Calculated properties

| crystal | system | theory | remark | result |
|---|---|---|---|---|
| molecule of O2 occupying an interstice of the amorphous InGaZnO4 network | void-adjacent site where it sits as triplet O2 in charge state 0, one O not bonded to any metal, the other bonded to Zn at 2.46 Å | HISS | a learned potential made the glass; not checked against measurements, and a related check on crystals missed; one site in one model | correlation energy U including structural relaxation 1.09 eV |
| Si_C defect near the polar-face SiO2/4H-SiC interface | 4H-SiC(000-1) C face against SiO2, interface 2, 0.4 Å into the 4H-SiC, 4 Si nearest neighbours | r²SCAN | one site in one model; the same calculation in HSE06 missed its lab check | spacing of the (q/q−1) and (q+1/q) charge transition levels, U_eff = ε(q/q−1) − ε(q+1/q), at q = 0 3.98 eV |
| interstitial O in amorphous In-Ga-Zn oxide (In:Ga:Zn = 1:3:2) | at a site where it rests at charge 0 as a peroxide ion, with O bonded to Ga at 1.88 Å, Zn at 2.08 Å, and O bonded to Ga at 1.84 Å | r²SCAN | a learned potential made the glass; not checked against measurements, and a related check on crystals missed; a single hole may be bound too weakly; one site in one model | correlation energy U including structural relaxation -0.09 eV |
| O interstitial in amorphous In-Zn-O (In:Zn = 5:1) | at a site where it rests at charge 0 as a peroxide ion, with O bonded to Zn at 2.05 Å, In at 2.30 Å, In at 2.37 Å, and O bonded to In at 2.12 Å, In at 2.23 Å, In at 2.39 Å | HISS | a learned potential made the glass; not checked against measurements, and a related check on crystals missed; a single hole may be bound too weakly; one site in one model; includes a lasting rearrangement of the glass | correlation energy U including structural relaxation 0.78 eV |